monoclinic Sc2Pd3Au4 in No. 12 was studied in DFT-PBEsol, where its V/N equals 16.6 Å^3/atom. Within MS2, a neutral native Hg interstitial (Hg_{i}) in monoclinic MgHg6Te7 in No. 8 (42-atom supercell) is found to have a calculated E_gap (HOMO-LUMO) of 0.000 eV. Within DFT (LDA), the (110) surface of SnPtO4 in I41md (6.9 Å film) is found to have an IP of 6.92 eV. Within DFT-PBEsol, a neutral Ca vacancy in Ca2MgZn3 in P63/mmc (36-atom cell) is found to have a density of states within about 0.4 eV of the Fermi energy of 0.552 states/eV per atom. orthorhombic CsRbGeCl3Br in No. 38 was studied in PET-OMAD-S (machine-learned potential) (remark: doubtful: the cell and its end members may not have kept one structure), where its mixing enthalpy with respect to I4mm Cs2GeCl3Br and I4mm Rb2GeCl3Br equals 1.475 meV per atom. Within HISS, trigonal Ti4Cr2C3N3 in No. 156 is found to have a largest local magnetic moment (spin contribution) of 2.552 Bohr magnetons. Within DFT-HSE06, Li substituting for Cu in Ti5CuSb2 in C2/c (1 in 4) is found to have an energy of substitution of 1.08 eV. As substituting for Se (site 3 of 3) in Mg3Zn5S5Se3 in P3m1 (1 in 12) was studied in r2SCAN+D3(BJ)-ATM (remark: doubtful: the moment doesn't fit the electron count, so bands are partly filled on this k-mesh), where its M_tot per cell equals 0.557 Bohr magnetons and its largest local magnetic moment (spin contribution) equals 0.158 Bohr magnetons.